{"compound": "GaAl5", "space_group": "C2/m", "system": "neutral aluminum monovacancy (site 3 of 3), 36-atom cell", "method": "DFT-PBEsol", "mean outward shift of the defect site's first shell of neighbours [Å]": -0.047, "largest shift of a host atom [Å]": 0.091}
{"compound": "magnesium telluride (MgTe)", "space_group": "F-43m", "system": "(110) face, 20.7 Å film", "method": "DFT-PBE", "surface energy [J/m2]": 0.3}
{"compound": "K5Ba2Sb3(100) slab", "space_group": "I4/mmm", "system": "11.6 Å film", "method": "HSEsol", "computed smallest direct gap [eV]": 0.794}
{"compound": "ordered Mg0.75Zn0.25O", "space_group": "Pm-3m", "system": "substitutional copper on the zinc site, 1 in 4", "method": "DFT-PBEsol", "lattice constant a [Å]": 4.224, "mean distance from the doped site to its 6 nearest neighbours [Å]": 2.122, "change in volume per atom [%]": -0.313}
{"compound": "Hf4PtCd(100) slab", "space_group": "C2/m", "system": "11.3 Å film", "method": "DFT-r2SCAN", "remark": "doubtful: it includes the strain energy of another functional's geometry", "surface energy [J/m2]": 2.7}
{"compound": "Nb3Ga2(100) slab", "space_group": "P4/mbm", "system": "6.9 Å film", "method": "DFT-PBE", "mean distance to the nearest neighbour [Å]": 2.640, "distance between the film's outermost nuclei [Å]": 5.757, "shortest distance between two atoms [Å]": 2.613}
{"compound": "indium monosulfide (InS)", "space_group": "R3m", "system": "isolated sheet, 2 layers", "method": "PBE+D3(BJ)", "remark": "doubtful: differences from other cells or methods may come from unequal k-meshes, smearings or other settings", "cleavage energy [J/m2]": 0.3}
{"compound": "NbCrAlC(11-20) slab", "space_group": "P-6m2", "system": "7.4 Å film", "method": "DFT-PBEsol", "remark": "doubtful", "mean distance to the nearest neighbour [Å]": 2.159, "distance between the film's outermost nuclei [Å]": 5.983, "shortest distance between two atoms [Å]": 1.897}